* AlH3(N(CH3)3) adsorbed on Al/Ni-terminated NiAl(110) precovered with 1.2 iPr-amd per nm², 1.64 nm² cell, iPr-amd: N,N'-diisopropylacetamidinate: rev-vdW-DF2 shortest Al–Ni bond length between adsorbate and surface 2.42 angstrom, shortest bond from adsorbate Al to surface Al 2.83 angstrom, shortest H–Ni bond length between adsorbate and surface 1.56 angstrom, internal Al-N bond length of the adsorbate 2.12 angstrom, longest intra-adsorbate C-N bond length 1.49 angstrom, longest intra-adsorbate Al-H bond length 1.85 angstrom